DFT results

Formula & Symmetry & Functional & Remark & Result \\
\hline
Ti2MnPd2CoAl2 & P-4m2 & GGA-PBEsol & doubtful & maximum local spin moment 0.354 μ_B \\
GaInMo₂O₈ & Imm2 & GGA-PBEsol & - & density of states N(E) averaged over approximately E_F ± 0.4 eV 0.386 states/eV per atom; spin polarisation near the Fermi level 37.24 %; maximum local spin moment 0.945 μ_B \\